Simulation summary

crystal  symmetry  case  theory  ionization potential (IP) [eV]
RbScHgBr6(11-20) slab  P312  14.1 Å film  r²SCAN  7.23
HfO2 (hafnium oxide)  Pbcn  (100) face, 9.8 Å film  LDA  7.71